Calculated properties

Sn4Cu2Au, thin (0001)-oriented layer, thickness t ≈ 9 Å (ordered-cell indices), Pb substitution at the outermost Sn sites
functional: GGA-PBEsol
density of states within about 0.2 eV of the Fermi level: 0.468 states/eV per atom

Hf2Si (I4/mcm), Au substituting for Si, 1 in 8
functional: r²SCAN
lattice constant a: 6.587 Å
lattice constant c: 5.205 Å
mean distance from the doped site to its 10 nearest neighbours: 2.807 Å
change in volume per atom: 1.583 %

ZnHgCd2S4 (Pm)
functional: HLE16
mean electronic relative permittivity: 4.809
long-wavelength refractive index (mean over directions): 2.193

4M-yttrium fluoroselenide, P on the Se site (P_Se) (site 4 of 4), 1 in every 16 substituted
functional: GGA-PBEsol
remark: doubtful
substitution energy: 2.91 eV

Bi3Hf2Cu (P-4m2), Hg on the Cu site (Hg_Cu), 1 in every 4 substituted
functional: GGA-PBEsol
density of states within about 0.4 eV of the Fermi level: 0.570 states/eV per atom

NiPtTi2Ge2 (Pm), neutral Ge vacancy (V_Ge) (site 4 of 8), 48-atom supercell, referenced to the pure elements
functional: HSE06
remark: doubtful: it includes the strain energy of another functional's geometry
defect formation energy: 4.41 eV

SnZn2Mg3 (P4/mmm), (1 1 0) facet, slab thickness = 7.0 Å
functional: PET-MAD-S 1.6 (machine-learned potential)
surface energy: 0.71 J/m²

In4Ga2N3As3 (P3m1), Mg substituting for In (site 4 of 4), 1 in 16
functional: HSE06
density of states within about 0.4 eV of the Fermi level: 0.097 states/eV per atom

Ga4PAs2Sb (I-4)
functional: PET-OMat-S (machine-learned potential)
shear modulus (Hill average): 38.24 GPa
Young's modulus (Hill average): 93.98 GPa
elastic constant C11: 94.51 GPa
elastic constant C12: 40.25 GPa
elastic constant C13: 39.40 GPa
elastic constant C33: 93.04 GPa

gamma-titanium aluminide (P4/mmm)
functional: AM05
density of states within about 0.4 eV of the Fermi level: 0.903 states/eV per atom

Sn6In2CuAu3 (P-3m1), (10-10) facet, slab thickness = 3.8 Å
functional: r²SCAN
theoretical band gap: 0.00 eV

NiAs-type titanium monosulfide
functional: HSE06
density of states within about 0.4 eV of the Fermi level: 0.373 states/eV per atom

Al2ZnPtCa (I4mm)
functional: GGA-PBEsol
volume: 18.8 Å³ per atom

CuPd2Sc3 (P-3m1), (10-10) facet, slab thickness = 11.9 Å
functional: HSE06
density of states within about 0.2 eV of the Fermi level: 0.564 states/eV per atom

sodium trithiophosphate (Cmc2_1), neutral interstitial H atom (H_i), 32-atom simulation cell
functional: r2SCAN+D3(BJ)-ATM
net spin moment of the cell: 1 μB
largest spin moment on one atom: 0.128 μB

MnTiO4 (I-4m2), (1 0 0) facet, slab thickness = 3.7 Å
functional: r²SCAN
mean distance to the nearest neighbour: 1.812 Å
distance between the film's outermost nuclei: 2.595 Å
shortest distance between two atoms: 1.768 Å

IrW3Ta4 (Pmmm), Hf on the Ta site (Hf_Ta) (next to 8 W), x_Hf = 4.17%
functional: HSE12s
density of states within about 0.4 eV of the Fermi level: 0.431 states/eV per atom

ordered Ta1.5Nb0.5Mn, thin (110)-oriented layer, ≈9-Å-thick layer, film plane {110} in the underlying cubic frame
functional: vdW-DF3-opt1
work function: 4.68 eV

TiHfSe3Te (P3m1), I on the Te site (I_Te), 1 in every 4 substituted
functional: rev-vdW-DF2
density of states within about 0.4 eV of the Fermi level: 0.453 states/eV per atom

Al3In2P4Sb (Cm)
functional: r2SCAN+SOC
remark: doubtful: it includes the strain energy of another functional's geometry
energy of formation: -0.50 eV per atom

ZnHgMg2SeS3 (Cm)
functional: GGA-PBEsol
bulk modulus: 60 GPa

Bi2Sr2O5 (P2_1/m), Mg on the Bi site (Mg_Bi) (site 1 of 2), 1 in every 8 substituted
functional: r²SCAN
net spin moment of the cell: 1 μB
largest spin moment on one atom: 0.376 μB

RhLaP (I4_1md), (1 1 0) facet, slab thickness = 7.2 Å
functional: r²SCAN
surface energy: 1.17 J/m²

SnPd7P2 (Fmmm)
functional: PET-OMat-S (machine-learned potential)
shear modulus (Hill average): 42.46 GPa
Young's modulus (Hill average): 116.2 GPa
Poisson's ratio (Hill average): 0.368
longitudinal speed of sound in a polycrystal: 4.585 km/s
transverse speed of sound in a polycrystal: 2.094 km/s
elastic Debye temperature: 279.6 K